DFT results

Q: What does r²SCAN with HSE06's shift give for amorphous In55Ga33Zn12 oxide (remark: a learned potential made the glass)?
A: The real part of the refractive index at 633 nm is 2.051.

Q: What does r²SCAN give for amorphous (SiO2)0.649(CaO)0.304(P2O5)0.047 (remark: a learned potential made the glass)?
A: The static dielectric constant ε0 is 6.45.

Q: What does r²SCAN+rVV10 give for amorphous Sb27Ge18Te55 (remark: a learned potential made the glass)?
A: The density (d) is 5.754 g/cc, the Young's modulus is 21.3 GPa, the mean number of nearest neighbours is 2.77, the average bond length is 2.825 angstrom and the per-atom formation energy is 0.0306 eV atom⁻¹.

Task: estimate the r²SCAN with HSE06's shift result for amorphous B37H30N25C8 (ρ = 2.038 g/cm³) (remark: a learned potential made the glass; this method failed a lab check: refractive index).
Answer: real part of the refractive index at 633 nm 2.109

Q: What does r²SCAN give for amorphous (HfO2)0.685(SiO2)0.21(Y2O3)0.072(La2O3)0.033 (remark: a learned potential made the glass)?
A: The static dielectric constant ε0 is 16.9.

Q: What does r²SCAN give for amorphous In2O3–SnO2–ZnO (29 mol% In2O3, 41.3 mol% SnO2, 29.7 mol% ZnO) (remark: a learned potential made the glass)?
A: The static dielectric constant ε0 is 15.1.

Task: estimate the r²SCAN with HSE06's shift result for amorphous Si73C27 (ρ = 2.199 g/cm³) (remark: a learned potential made the glass; this method failed a lab check: refractive index).
Answer: real part of the refractive index at 633 nm 3.690

Task: estimate the r²SCAN with HSE06's shift result for amorphous SiO2–TiO2–MgO (79 mol% SiO2, 16 mol% TiO2, 5 mol% MgO) (remark: a learned potential made the glass).
Answer: calculated optical band gap Eg from the Tauc plot 5.01 eV and real part of the refractive index at 633 nm 1.547

Q: What does r²SCAN give for amorphous (ZrO2)0.837(Al2O3)0.163 (remark: a learned potential made the glass)?
A: The static dielectric constant ε0 is 20.2.

Task: estimate the r²SCAN result for amorphous (SiO2)0.55(BaO)0.45 (remark: a learned potential made the glass).
Answer: static dielectric constant ε0 9.51

Q: What does r²SCAN give for amorphous Ge49Se51 (remark: a learned potential made the glass)?
A: The static dielectric constant ε0 is 20.3.

Task: estimate the r²SCAN result for amorphous Sn5Se83S12 (at.%) (remark: a learned potential made the glass).
Answer: static dielectric constant ε0 8.18

Task: estimate the r²SCAN with HSE06's shift result for amorphous As12Se88 (remark: a learned potential made the glass).
Answer: real part of the refractive index at 1550 nm 2.715

Task: estimate the r²SCAN+rVV10 result for amorphous (SiO2)0.731(P2O5)0.126(Na2O)0.072(BaO)0.072 (remark: a learned potential made the glass).
Answer: density (d) 2.572 g/cc, Young's modulus 50.0 GPa, mean number of nearest neighbours around a cation 4.36, average bond length 1.845 angstrom and per-atom formation energy -2.80 eV atom⁻¹

Task: estimate the a learned potential result for amorphous Ge12As28Te45.6Se14.4 (at.%).
Answer: mass per unit volume 5.011 g/cc, number density n 30.40 atoms/nm³ and mean number of nearest neighbours per atom 2.601

Task: estimate the r²SCAN with HSE06's shift result for amorphous As35Sb25Te16S24 (at.%) (remark: a learned potential made the glass).
Answer: real part of the refractive index at 1550 nm 3.912

Q: What does r²SCAN with HSE06's shift give for amorphous (SnO2)0.462(In2O3)0.156(ZrO2)0.301(WO3)0.081 (remark: a learned potential made the glass)?
A: The calculated optical band gap Eg from the Tauc plot is 3.42 eV and the real part of the refractive index at 633 nm is 2.107.

Task: estimate the r²SCAN result for amorphous (GeO2)0.716(PbO)0.147(La2O3)0.053(TiO2)0.084 (remark: a learned potential made the glass).
Answer: static dielectric constant ε0 11.7

Q: What does r²SCAN with HSE06's shift give for amorphous (HfO2)0.547(SiO2)0.335(Nb2O5)0.089(Ta2O5)0.028 (remark: a learned potential made the glass)?
A: The calculated optical band gap Eg from the Tauc plot is 4.64 eV and the real part of the refractive index at 633 nm is 1.922.

Q: What does r²SCAN give for amorphous Sn13Ge5Sb6Se76 (at.%) (remark: a learned potential made the glass)?
A: The static dielectric constant ε0 is 13.4.

Q: What does r²SCAN with HSE06's shift give for amorphous (SiO2)0.455(P2O5)0.195(ZrO2)0.247(B2O3)0.104 (remark: a learned potential made the glass)?
A: The calculated optical band gap Eg from the Tauc plot is 5.81 eV and the real part of the refractive index at 633 nm is 1.605.

Q: What does r²SCAN with HSE06's shift give for amorphous (ZnO)0.595(Ga2O3)0.19(SnO2)0.214 (remark: a learned potential made the glass)?
A: The real part of the refractive index at 633 nm is 2.009.

Q: What does r²SCAN give for amorphous Ti63Zn22Nb15 oxide (remark: a learned potential made the glass)?
A: The static dielectric constant ε0 is 26.9.

Q: What does r²SCAN give for amorphous Si51Sr49 oxynitride with 34% N (remark: a learned potential made the glass)?
A: The calculated band gap Eg including band-tail states is 2.79 eV.

Q: What does r²SCAN+rVV10 give for amorphous Ge32As12Te28Se28 (at.%) (remark: a learned potential made the glass)?
A: The density (d) is 4.870 g/cc, the Young's modulus is 20.3 GPa, the mean number of nearest neighbours is 2.75, the average bond length is 2.521 angstrom and the per-atom formation energy is -0.0423 eV atom⁻¹.

Task: estimate the r²SCAN with HSE06's shift result for amorphous (TiO2)0.674(SrO)0.29(Y2O3)0.036 (remark: a learned potential made the glass).
Answer: calculated optical band gap Eg from the Tauc plot 4.39 eV and real part of the refractive index at 633 nm 2.096

Task: estimate the r²SCAN+rVV10 result for amorphous Ge29Te37Se28S6 (at.%) (remark: a learned potential made the glass).
Answer: density (d) 4.755 g/cc, Young's modulus 20.0 GPa, mean number of nearest neighbours 2.61, average bond length 2.512 angstrom and per-atom formation energy -0.0772 eV atom⁻¹

Q: What does r²SCAN with HSE06's shift give for amorphous Sn36In28Zn18Zr18 oxide (remark: a learned potential made the glass)?
A: The calculated optical band gap Eg from the Tauc plot is 2.84 eV and the real part of the refractive index at 633 nm is 2.073.

Task: estimate the r²SCAN result for amorphous GeO2–Al2O3 (91.3 mol% GeO2, 8.7 mol% Al2O3) (remark: a learned potential made the glass).
Answer: static dielectric constant ε0 6.30

Q: What does r²SCAN with HSE06's shift give for amorphous B62Al33Si5 oxide (remark: a learned potential made the glass)?
A: The calculated optical band gap Eg from the Tauc plot is 7.13 eV and the real part of the refractive index at 633 nm is 1.519.

Q: What does r²SCAN give for amorphous Mg48Si44Ti8 oxynitride with 17% N (remark: a learned potential made the glass)?
A: The ΔE_form is -2.607 eV atom⁻¹.

Q: What does r²SCAN give for amorphous Sn66Ga34 oxide (remark: a learned potential made the glass)?
A: The static dielectric constant ε0 is 13.5.